Within r2SCAN meta-GGA, a Zn atom (bonded to 3 O at 1.85 to 2.01 Å) in non-crystalline InGaZnO4 formed by cooling at 270 kelvin per picosecond (defect-free, quenched sample 1) (remark: such values missed their lab check; a learned potential made the glass) is found to have a quadrupole coupling C_Q of ⁶⁷Zn of 50.0 MHz and a field-gradient asymmetry η of 0.52.